DFT results

With DFT-HSE06, we obtain for a (110)-oriented Hg2Ba surface [Imma] (6.5 Å thick) (remark: doubtful: it includes the strain energy of another functional's geometry) a γ_surf of 0.52 J/m^2.

Calculations on a (100)-oriented Sn2CuAu2Ni surface [Immm] (7.9 Å thick) with DFT-r2SCAN yield a γ_surf of 0.91 J/m^2.

Calculations on a (10-11)-oriented Ba2SH2 surface [P-3m1] (10.2 Å thick) with PET-OMAD-S (machine-learned potential) yield a γ_surf of 0.69 J/m^2.

Calculations on a (0001)-oriented Ni3Ti-type Pd3Zr surface (6.9 Å thick) with EAM (force field) yield a γ_surf of 1.57 J/m^2.

Calculations on a (101)-oriented Co7Mn3 surface [P4/mmm] (4.8 Å thick) with MEAM (force field) (remark: not the ground state) yield a γ_surf of 1.90 J/m^2.

Calculations on the (001) surface of VPtB [Cmcm] (4.4 Å film) with DFT-r2SCAN yield a γ_surf of 2.94 J/m^2.

With DFT-r2SCAN, we obtain for a (010)-oriented ordered Hg0.5Zn0.5S0.25Te0.75 surface [Cm] (4.3 Å thick) a γ_surf of 0.15 J/m^2.

Calculations on a (110)-oriented AlNiSc2 surface [P4/mmm] (11.3 Å thick) with DFT (LDA) (remark: doubtful: it includes the strain energy of another functional's geometry) yield a γ_surf of 1.60 J/m^2.